| Crystal | Space group | System | Theory | Result |
|---|---|---|---|---|
| PbBi2MgTi2O9 | P3c1 | - | hybrid DFT (HSE06) | net spin moment 0.0 μB per atom |
| Ag2ZnO2 | P41212 | temperature: 900, bands: hse06, carriers: electrons, doping: 19 | r²SCAN's bands fitted to HSE06's (with spin-orbit coupling) | band gap used in the calculation (HSE06 with spin-orbit coupling) 1.29 eV |
| FeNi2BeB2 | Fmm2 | - | DFT (r2SCAN) | calculated band gap 0.0 eV |
| LaAsS | Pnma | - | r²SCANh | formation energy from the elements -1.9 eV per atom |
| Ti3Mo2Ge3 | P63/mcm | - | DFT (r2SCAN) | volume per atom 16 Å^3/atom |
| Sr8LaHf3V6O27 | P-31m | - | DFT (r2SCAN) | shear modulus 101 GPa; tensile modulus 257 GPa |
| CuMg2Se6 | P21/c | - | r²SCAN+rVV10 | volume per atom 21 Å^3/atom |
| Ba2CaFeMo2O9 | Pc | - | DFT (r2SCAN) | net spin moment 0.0 μB per atom |
| CoNiPt | Imm2 | - | DFT (PBEsol) | electron-phonon resistivity at 300 K along the direction of highest conductivity 3.08 μΩ·cm; average phonon-limited current spin polarization 83 %; absolute value of the average spin polarisation of the phonon-limited current 83 %; maximum current spin polarization in any direction (electron–phonon scattering only) 87 % |
| CdZn3Se4 | P63mc | carriers: electrons | full matrix elements in PBEsol, on HSE06's bands | μ_e from full e–ph matrix elements 810 cm2/V·s |
| MgRhTe | F-43m | - | r²SCAN+rVV10 | mass per unit volume 7.11 g/cm³; cohesive energy 3.97 eV per atom; DOS at the Fermi level 0.48 per eV per atom |
| ZnGeSe3 | C2221 | wavelength: 470, thickness: 500, diameter: 20, bias: 1.2, gap: HSE06, bands: semilocal | HSE06, with r²SCAN's spin-orbit correction | calculated energy gap of the photodiode's absorbing layer 2.26 eV |